First-principles data

rev-vdW-DF2 predicts that the reaction H2O* → OH* + H* on Al-terminated D023-ZrAl3(110) (remark: not checked against measurements) has a surface reaction energy ΔE, each adsorbate in its own cell of -1.37 eV.